First-principles data

We ran r2SCAN+rVV10 on the reaction Si-N-H* + WF6 → Si-N-WF5* + HF (next cycle's ligand exchange; following N-H* + SiCl4 → N-SiCl3* + HCl and then N-SiCl3* + NH3 → N-SiCl2(NH2)* + HCl and then N-SiCl2(NH2)* + NH3 → N-SiCl(NH2)2* + HCl and then N-SiCl(NH2)2* + NH3 → N-Si(NH2)3* + HCl; the grafted Si is bonded to one NH of the surface) on β-Si3N4(0001) functionalized with 6.0 NH2 and 6.0 NH per square nanometer (simulation box cross-sectional area: 1.50 nm2) and found that its saddle-point distance R(W···N) of the bond formed in the reaction is 2.14 angstrom, its saddle-point distance R(N···H) of the bond broken in the reaction is 1.21 angstrom, its saddle-point distance R(W···F) of the bond broken in the reaction is 2.59 angstrom and its lower limit of the transition-state imaginary vibrational frequency is 370 cm^-1.